Within one-shot HSE06 on r2SCAN+rVV10 orbitals and geometries, a free-standing (001) film of 6 cation layers cut from polar orthorhombic (Pca21) HfO2 (polar axis c, 1×2 cell, with 2 × (OH⁻ added on the positive face and H⁺ added on the negative face), doped with 1 Al for Hf and 1 F for O per 52 Å² cell, dopants in the outermost cation layer at the polarization's negative face) (remark: the same calculation in r2SCAN+rVV10 missed its lab check) is found to have an E_seg (referenced to the film center, negative if favorable) of -1.584 eV per Al. Within PBEsol on r2SCAN+rVV10 geometries, an isolated slab with 6 metal-atom layers built from bulk P21/c ZrO2 in the (-111) orientation (Zr-site Al doping in the outermost metal layer, 2 Al and 1 vacant O site per 44 Å² of film, uncapped) (remark: the same calculation in r2SCAN+rVV10 missed its lab check; the doped film is only metastable with the dopants in the middle) is found to have an E_seg (referenced to the film center, negative if favorable) of -0.568 eV per Al.